DFT results

Q: What does HSE06 ΔSCF on r²SCAN geometries give for a Zn atom (with a share of the trapped electrons; neighbours O at 2.00, 2.07 and 2.14 Å; nearest metal Ga at 2.55 Å; 1.75 Å from the defect) at an O vacancy (charge 0; the missing O was bonded to 1 Ga and 2 Zn; nearest metals Ga at 1.6 Å, Zn at 1.7 Å, Zn at 2.1 Å, Zn at 2.9 Å and Ga at 3.0 Å) in low-density amorphous structure of InGaZnO4 at 5.24 grams per cubic centimetre (remark: not checked against measurements; a learned potential made the glass; includes a lasting rearrangement of the glass)?
A: The Zn 2p binding energy relative to the average for zinc in the defect-free film is -0.08 eV.